First-principles data

SevenNet-l3i5 (machine-learned potential) predicts that Ru2Si2U(100) in I4/mmm, tetragonal (4.1 Å thick film) (remark: not the ground state; doubtful: this method may have relaxed the cell to another structure than the given one) has a γ_surf of 1.8 J/m2. PET-MAD-S 1.6 (machine-learned potential) gives Ba2O(100) in P4/nmm, tetragonal (7.6 Å thick film) a γ_surf of 0.3 J/m2. PBEsol predicts that Ge2MoTi2(100) in P4/mbm, tetragonal (13.2 Å thick film) has a γ_surf of 2.4 J/m2. HSE06 gives Au2ORb4(010) in C2/m, monoclinic (8.7 Å thick film) a γ_surf of 0.2 J/m2. HISS predicts that the (100) surface of La5NiTe2 in Pbam (4.0 Å film) (remark: doubtful: it includes the strain energy of another functional's geometry) has a γ_surf of 0.6 J/m2. HSE06 predicts that CoMgO6Y2(11-20) in R-3, rhombohedral (10.8 Å thick film) (remark: doubtful: it includes the strain energy of another functional's geometry) has a γ_surf of 1.1 J/m2. HSE06 predicts that the (11-20) surface of LuLaO2 in R-3m (6.7 Å film) (remark: doubtful: it includes the strain energy of another functional's geometry) has a γ_surf of 1.4 J/m2. PET-OMat-S (machine-learned potential) gives CrIr3(311) in Pm-3m, cubic (6.8 Å thick film) a γ_surf of 3.0 J/m2.